Computed values

Calculations on Pb6Se5(131) surface (C2/m) with r²SCAN+rVV10 yield a specific surface energy of 0.3 J/m2.

With r2SCAN meta-GGA, we obtain for HfW2O8 (C2/c) a net spin moment of 0.0 Bohr magnetons per atom.

With r2SCAN meta-GGA, we obtain for CePt2Be2N (I4/mmm) (remark: the magnetic order is undecided) a net spin moment of 0.2 Bohr magnetons per atom.

With r2SCAN meta-GGA, we obtain for AcRh3Sn2 (P6/mmm) a D_calc of 10.36 g/cm3, an energy above the lowest-energy combination of other phases of -36 meV per atom, an E_coh per atom of 5.10 eV/atom and a density of states at the Fermi level of 0.34 per eV per atom.